[AM05] stannite-type Cu2HgSiTe4, neutral Hg vacancy (V_Hg), 32-atom cell, from the pure elements (remark: doubtful: it includes the strain energy of another functional's geometry): ΔEf = 1.13 eV
[HSE06@PBE] CdMoO6Te in P-421m, ultrathin sheet, 2 layers: theoretical Eg^dir = 4.655 eV [experiment: bulk CdMoO6Te (tetragonal, P-421m): band gap 3.59 eV]
[HSEsol] tetragonal H2LiN, C dopant on a N site (C_N), 12.5% C (remark: doubtful): theoretical largest spacing between adjacent energy levels near the Fermi level = 3.059 eV
[DFT-PBEsol] BN in F-43m, (110) surface, 12.8 Å film: theoretical E_gap = 2.41 eV [experiment: bulk BN (cubic, F-43m): band gap 6.0 eV]
[rev-vdW-DF2] GeSb2Se2Te2 in R3m: enthalpy of formation = -0.17 eV per atom
[DFT (LDA)] Cl6CsNi2Rb in P-6m2 (remark: doubtful: it includes the strain energy of another functional's geometry): alloy formation enthalpy from the P63/mmc parent compounds CsNiCl3 and RbNiCl3 = 2.704 meV atom⁻¹
[DFT (LDA)] O8Sn3Zn2 in P63mc, P dopant on an O site (P_O) (next to 3 Sn), 1 in 16: cell spin magnetic moment = 0.934 Bohr magnetons, highest spin moment of any atom = 0.465 Bohr magnetons
[revTPSS] ordered Ba0.5Sr0.5F2 in R-3m: average electron effective mass = 0.50 m_e
[optB88-vdW] Fe3Mn2 in Fmmm, (010) face, 5.9 Å film (remark: doubtful: it includes the strain energy of another functional's geometry): surface formation energy = 3.05 J/m^2
[MACE-MPA-0 (machine-learned potential)] Cu6Ni in C2/m, (100) face, 4.1 Å film: surface formation energy = 1.46 J/m^2
[SevenNet-l3i5 (machine-learned potential)] Bi8O8Se3Te in C2/m: polycrystalline transverse sound velocity = 1.668 km/s, elastic Debye temperature θD = 207.3 K
[DFT (r2SCAN)] ordered Ta0.5Nb0.5C in R-3m, neutral C vacancy (V_C), 28-atom cell: density of states within about 0.4 eV of the Fermi energy = 0.346 states/eV per atom
[DFT (r2SCAN)] ordered Sn0.25Si0.25Ge0.5 in Pm: enthalpy of formation = 0.07 eV per atom
[PET-OMat-S (machine-learned potential)] ordered Ga0.75Al0.25As in R3m, neutral Ga self-interstitial (Ga_i), 32-atom cell, from the pure elements: ΔEf = 2.30 eV
[DFT-PBE] CrB-type BNi, neutral B vacancy (V_B), 24-atom cell: density of states within about 0.4 eV of the Fermi energy = 0.366 states/eV per atom
[DFT-PBEsol] Ge2NiTi in Pmn21, (100) face, 7.7 Å film: electron work function = 4.36 eV